Simulation summary

formula  case  theory  remark  E_th (thermochemical, 0 K) [eV]
gas-phase dissociative electron attachment e⁻ + Hf(OMe)4(NCMe) → Hf(OMe)3(NCMe)⁻ + OCH3  NCMe: acetonitrile  ωB97M-V//ωB97X-D3(BJ)  not checked against measurements  3.72
dissociative attachment of a free electron to LuBr2 (gas phase, products LuBr⁻ and Br)  -  r²SCAN-D4//ωB97X-D3(BJ)  not checked against measurements  3.63
electron-impact dissociative attachment of InH(OH) gas forming In(OH) and H⁻  -  ωB97M-V//ωB97X-D3(BJ)  not checked against measurements  0.13
the gas-phase dissociative electron attachment e⁻ + CMe4 → CH2tBu + H⁻  parent molecule: neopentane  CCSD(T)//ωB97X-D3(BJ)  not checked against measurements  3.63
gas-phase dissociative ionization e⁻ + SeCl(OiPr) → Se(OiPr) + Cl⁺ + 2 e⁻  -  CCSD(T)//ωB97X-D3(BJ)  not checked against measurements  15.51
the gas-phase ion-pair formation e⁻ + RuCp(allyl)(CO) → RuCp(allyl)⁻ + CO⁺ + e⁻  -  PBE0-D3(BJ)//ωB97X-D3(BJ)  not checked against measurements  15.57
gas-phase ion-pair formation e⁻ + SiH3(iPr) → SiH3⁻ + iPr⁺ + e⁻  -  CCSD(T)//ωB97X-D3(BJ)  not checked against measurements  9.47
gas-phase Ru(CO)3⁺ production via e⁻ + Ru(CO)4 → Ru(CO)3⁺ + CO + 2e⁻  -  CCSD(T)//ωB97X-D3(BJ)  not checked against measurements; a large triples correction  9.20
gas-phase dissociative electron attachment e⁻ + SiMe2(NHSiMe3) → SiMe2⁻ + NHSiMe3  -  ωB97M-V//ωB97X-D3(BJ)  not checked against measurements  3.27
the gas-phase ion-pair formation e⁻ + EtCOOH → CH3CHC(O)OH⁺ + H⁻ + e⁻  parent molecule: propionic acid  ωB97M-V//ωB97X-D3(BJ)  not checked against measurements  11.61
gas-phase dissociative electron attachment e⁻ + PCl2(NHtBu) → PCl(NHtBu) + Cl⁻  -  ωB97M-V//ωB97X-D3(BJ)  not checked against measurements  -0.05
the gas-phase dissociative ionization e⁻ + MoF5(NHMe) → MoF4(NHMe) + F⁺ + 2 e⁻  -  ωB97M-V//ωB97X-D3(BJ)  not checked against measurements  20.54
gas-phase dissociative ionization e⁻ + SiEtCl3 → SiCl3⁺ + C2H5 + 2 e⁻  -  PBE0-D3(BJ)//ωB97X-D3(BJ)  not checked against measurements  11.65
gas-phase ion-pair formation e⁻ + SiF(NMe2)3 → SiF(NMe2)2⁺ + NMe2⁻ + e⁻  -  r²SCAN-D4//ωB97X-D3(BJ)  not checked against measurements  9.52
gas-phase dissociative electron attachment e⁻ + SiH2(iBu) → SiH(iBu)⁻ + H  -  r²SCAN-D4//ωB97X-D3(BJ)  not checked against measurements  2.05
the gas-phase ion-pair formation e⁻ + toluene → Ph⁺ + CH3⁻ + e⁻  -  r²SCAN-D4//ωB97X-D3(BJ)  not checked against measurements  12.38